Simulation summary

Calculations on WTi3SSe7 (No. 156) with rVV10 yield a compression modulus of 42 GPa.

Calculations on CsMgAuSeS (No. 12) with DFT (LDA) (remark: doubtful: it includes the strain energy of another functional's geometry) yield an alloy formation enthalpy from the Cmme parent compounds CsMgAuS2 and CsMgAuSe2 of 2.873 meV/atom.

Calculations on nickel monogermanide (No. 59) with TPSS yield a theoretical band gap of 0.00 eV.

Calculations on InLa2 (No. 139) with DFT-PBEsol yield a formation energy per atom of -0.36 eV atom⁻¹.

With DFT-r2SCAN, we obtain for ordered Sn0.25Ge0.375Si0.375 (No. 8) a hole effective mass (harmonic mean over directions) of 0.102 m_e, a maximum zone-centre phonon frequency ω_max of the modelled cell of 394.0 1/cm and an alloy formation enthalpy from the Cm parent compounds Ge5Si3 and Sn5Si3 of 16.24 meV/atom.

With DFT-r2SCAN, we obtain for SrSc2O4 (Pnma) a D_calc of 4.598 g cm⁻³, an average distance from each atom to its closest neighbor of 2.163 angstrom, a lattice parameter a of 9.697 angstrom, a cell length b of 3.186 angstrom, a lattice parameter c of 11.29 angstrom and a mean separation ⟨d⟩ between scandium and its 6 closest neighbors of 2.140 angstrom. Measurements on it find a density of 4.59 g/cm³.

With DFT-PBEsol, we obtain for ScLaZnIn (No. 216) a Debye temperature derived from elastic moduli of 248.6 K.

Calculations on NaYAs2O7 (C2) (-1% uniaxial strain along [100]) with DFT-r2SCAN (remark: without LO-TO splitting) yield a highest optical phonon frequency at Γ of 911 1/cm.

With SevenNet-0 (machine-learned potential), we obtain for CdLa3Y2 (No. 123) a compression modulus of 35 GPa.

With PBEsol+D3(BJ)+SOC, we obtain for CaBeSi (No. 216) a theoretical smallest direct gap of 1.304 eV.

Calculations on CsCd4As3 (No. 123) with DFT-r2SCAN yield a G_Hill of 16.62 GPa, a Hill-averaged Young's modulus of 42.17 GPa, a C11 of 75.00 GPa, a C12 of 15.29 GPa and a C13 of 15.92 GPa.

Calculations on TiWAl (No. 107) with DFT-r2SCAN yield a density of states within about 0.2 eV of the Fermi energy of 0.958 states/eV per atom, an average v_F of 2.522 10⁵ m/s, an intraband plasma frequency ω_p (isotropic average) of 3.567 eV, a basal-plane Drude plasma energy ħω_p of 4.128 eV, a Drude plasma energy ħω_p along the c axis of 2.023 eV and a product of resistivity and electron mean free path, averaged over directions of 11.49 10⁻¹⁶ Ω m².